We ran optB88-vdW//r2SCAN+rVV10 on the reaction Mo(NMe2)4 → Mo(NMe2)3* + NMe2* (Mo(NMe2)4 = tetrakis(dimethylamido)molybdenum) at a full inhibitor layer of aniline (bound by aniline → C6H6N* + ½ H2; 2.7 per nm²), less one molecule per cell, on bare tungsten(110) (A = 1.48 nm² per cell) (remark: not checked against measurements) and found that its adsorbed-product state energy with respect to the isolated reactants is -0.36 eV.